Compound; Case; Method; Remark; Result
two-atom system of uncharged Na and Bi in free space; lowest electronic state found, relative to the separate atoms; scalar-relativistic MP2; "not checked against measurements; lacks spin-orbit coupling, which matters here"; "interaction potential at an internuclear distance of 0.9 Å 191.7 eV; interaction potential at an internuclear distance of 1 Å 122.6 eV; interaction potential at an internuclear distance of 1.1 Å 79.20 eV; interaction potential at an internuclear distance of 1.2 Å 52.09 eV; interaction potential at an internuclear distance of 1.3 Å 34.98 eV; interaction potential at an internuclear distance of 1.4 Å 23.99 eV"
two-atom system of uncharged S and Cu in free space; lowest electronic state found, relative to the separate atoms; scalar-relativistic Hartree-Fock; not checked against measurements; "interaction potential at an internuclear distance of 0.5 Å 892.9 eV; interaction potential at an internuclear distance of 0.6 Å 507.9 eV; interaction potential at an internuclear distance of 0.7 Å 279.6 eV; interaction potential at an internuclear distance of 0.8 Å 158.5 eV; interaction potential at an internuclear distance of 0.9 Å 94.31 eV; interaction potential at an internuclear distance of 1 Å 58.72 eV"
two-atom system of uncharged O and Pd in free space; lowest electronic state found, relative to the separate atoms; scalar-relativistic Hartree-Fock; not checked against measurements; "interaction potential at an internuclear distance of 1.1 Å 27.37 eV; interaction potential at an internuclear distance of 1.2 Å 16.26 eV; interaction potential at an internuclear distance of 1.3 Å 9.332 eV; interaction potential at an internuclear distance of 1.4 Å 5.203 eV; interaction potential at an internuclear distance of 1.5 Å 2.751 eV; interaction potential at an internuclear distance of 1.6 Å 1.164 eV"
isolated Ne⁰–Ne⁰ atom pair; lowest electronic state found, relative to the separate atoms; scalar-relativistic ωB97M-V; the same calculation in r2SCAN missed its lab check on noble gases' repulsion below 80 eV; "interaction potential at an internuclear distance of 0.8 Å 66.04 eV; interaction potential at an internuclear distance of 0.9 Å 50.37 eV; interaction potential at an internuclear distance of 1 Å 36.04 eV; interaction potential at an internuclear distance of 1.1 Å 23.70 eV; interaction potential at an internuclear distance of 1.2 Å 15.08 eV; interaction potential at an internuclear distance of 1.3 Å 9.528 eV"